Computed values

Formula & Space group & Case & Functional & Result \\
\hline
TaW6 & I4/mmm & (100) surface, 6.3 Å film & PET-OMAD-S (machine-learned potential) & surface formation energy 4.12 J/m^2 \\
Pt9Sn2Bi & P4/mmm & neutral Sn-on-Pt antisite (site 3 of 4), 24-atom cell & HSEsol & density of electronic states g(E) within roughly 0.4 eV on either side of the Fermi level 0.480 states/eV per atom \\